PBE0-D3(BJ) gives the gas-phase reaction Zr(NMe2)3(hfac) → Zr(NMe2)3 + hfac (hfac: hexafluoroacetylacetonato) a minimum Zr-O distance to the leaving ligand in the reactant of 2.225 Å, a max. Zr-O bond length, leaving ligand in reactant of 2.280 Å, a total Wiberg-Mayer bond order to the dissociating ligand of 0.70, a total Bader charge of the departing ligand in the reactant complex of -0.82 e and a non-ZPE-corrected dissociation energy to fragments in their unrelaxed geometries of 597 kJ mol⁻¹.